First-principles data

Within DFT-r2SCAN, orthorhombic ordered Mg0.25Cd0.75Se0.75Te0.25 in Pmm2 (+0.5% biaxial strain in the (001) plane) is found to have a ΔE vs. the undeformed cell of 0.309 meV/atom and a mean biaxial stress (tension positive) of 0.584 GPa.